DFT results

Within r²SCAN+rVV10//rev-vdW-DF2, the reaction CH2ICHO* → CH2ICH* + O* on Ru(0001) (remark: not checked against measurements) is found to have an energy of reaction with all species adsorbed separately of -1.09 eV.
Within optB88-vdW//r²SCAN+rVV10, the reaction [C4H6O2]H* + RuO4 → [C4H6O2]ORuO2(OH)* at a full inhibitor layer of butanoic acid (bound by nPrCOOH → C4H7O2* + ½ H2; 6.1 per nm²) on clean Cu(111) (lateral cell area: 1.48 nm²) (remark: not checked against measurements) is found to have a reaction energy before product desorption, relative to the separated reactants of -1.32 eV.
The reaction C3H8Cl2NSi* + H* → C3H9Cl2NSi at a full inhibitor layer of trichloro(propyl)silane (bound by Si(nPr)Cl3 + H* → SiC3H7Cl2* + HCl; 2.6 per nm²) on a-Si₃N₄ surface bearing 4.3 NH₂ groups and 4.3 NH groups per nm² (lateral cell area: 1.16 nm²) was studied in ωB97M-V//r²SCAN+rVV10 (remark: r2SCAN+rVV10 missed its lab check on layers' densities and losses; its edge-sharing tetrahedra may be unusually reactive; one patch of a glass that a learned potential made; other bonds change too; the slab has a lower form), where its reaction energy before product desorption equals 2.41 eV, its energy change of reaction, with the gaseous product released from the surface equals 3.46 eV and its E_des of the gaseous product equals 1.05 eV.
Within rev-vdW-DF2//r²SCAN+rVV10, the reaction O-SiH2(NEt2)* + H → O-SiH2* + HNEt2 (ligand's removal by a hydrogen atom; following O-H* + SiH2(NEt2)2 → O-SiH2(NEt2)* + HNEt2; the grafted Si is bonded to one O of the surface) on low-cristobalite SiO₂(101) with 4.9 single silanol groups per square nanometre (1.63 nm² slab cell) (remark: not checked against measurements) is found to have an E(separated products) − E(separated reactants) of 0.15 eV.
the reaction Al(N(CH3)2)3* → Al(N(CH3)2)2* + N(CH3)2* on Al-terminated Al3Ti(110) was studied in optB88-vdW//rev-vdW-DF2 (remark: this method puts whole depositions too far uphill), where its energy of reaction with all species adsorbed separately equals -0.38 eV.
Within HSE06-D3(BJ)//r²SCAN+rVV10, the reaction O-H* + Hf(MeCp)2Me(OMe) → O-Hf(MeCp)2(OMe)* + CH4 (Hf(MeCp)2Me(OMe) = methoxo(methyl)bis(methylcyclopentadienyl)hafnium) at a full inhibitor layer of butanethiol (bound by BuSH + OH* → C4H9S* + H2O; 3.3 per nm²) on amorphous HfO₂ film surface with an areal OH density of 6.7/nm² (lateral cell area: 1.19 nm²) (remark: not checked against measurements; a surface atom is drawn up, over an unknown barrier; one patch of a glass that a learned potential made) is found to have a reaction energy before product desorption, relative to the separated reactants of -0.67 eV.
the reaction Ti(CH3CH(CH3)O)4(NH2)* → Ti(CH3CH(CH3)O)4(NH)* + H* on N/Ti-terminated TiN(100) was studied in r²SCAN+rVV10//rev-vdW-DF2 (remark: this method puts whole depositions too far uphill), where its energy of reaction with all species adsorbed separately equals 0.84 eV.
The reaction [C5HF6O2]* + Mo(CO)6 → [C5HF6O2]Mo(CO)5* + CO at a full inhibitor layer of hexafluoroacetylacetone (enol) (bound by Hhfac → C5HO2F6* + ½ H2; 2.6 per nm²) on clean Mo(110) (lateral cell area: 1.54 nm²) was studied in r²SCAN+rVV10 (remark: not checked against measurements), where its reaction energy before product desorption, relative to the separated reactants equals 2.69 eV and its E(separated products) − E(separated reactants) equals 2.70 eV.